diamond-cubic Ge (Fd-3m), Sb on Ge's site next to a vacancy of Ge, at the measured lattice, charge 0, spin 1/2, about Cs symmetry, nucleus: Ge with 4 Ge at 2.45 to 2.47 Å, 4.09 Å from the atom with the most spin / PBEsol on HSE06 geometries (remark: another electronic state than HSE06's; the isotropic part lacks core polarization) / isotropic hyperfine coupling A_iso of the ⁷³Ge nucleus: -0.34 MHz / ⁷³Ge axial hyperfine parameter b (defined by A∥ = a + 2b): 0.07 MHz